Calculated properties

Formula; Symmetry; Method; Diffusion Monte Carlo cohesive energy [eV/atom]
Sc2SeS2; Fddd; diffusion Monte Carlo on cohesion (with LDA's fixed nodes); 5.32